DFT results

formula & space group & system & functional & remark & result \\
\hline
AgSb3 & R-3m & neutral Ag vacancy, 52-atom cell & r2SCAN & - & DOS within ~0.4 eV of E$_F$ 0.479 states/eV per atom \\
Chevrel-phase KMo$_6$S$_8$ & - & neutral H interstitial ($\mathrm{H_{i}}$), supercell of 30 atoms & r2SCAN & - & DOS within ~0.4 eV of E$_F$ 0.537 states/eV per atom \\
Zr$_3$Ti$_5$Co$_2$Ag$_6$ & I4mm, tetragonal & - & r2SCAN & - & DOS within ~0.4 eV of E$_F$ 0.882 states/eV per atom; largest single-site spin moment (m$_{max}$) 1.461 μ_B \\
LaSc2In3 & P4/mmm & Ti substituting for Sc, 1 in 8 & PBEsol & - & DOS within ~0.4 eV of E$_F$ 0.862 states/eV per atom \\
La$_3$Pt$_4$Ga$_4$ & C2/m, monoclinic & Zn on the Pt site (ZnPt) (6-fold site), 1/12 substitution & HSE06 & - & DOS within ~0.4 eV of E$_F$ 0.406 states/eV per atom \\
AuCuGe$_4$P$_4$ & P2/c, monoclinic & - & HSE06 & - & DOS within ~0.4 eV of E$_F$ 0.241 states/eV per atom \\
CeFe2Ge2 & I4/mmm & - & PBEsol & doubtful & DOS within ~0.4 eV of E$_F$ 1.722 states/eV per atom \\
Sc3Ni7B2 & C2/m & - & PBEsol & - & DOS within ~0.4 eV of E$_F$ 0.589 states/eV per atom \\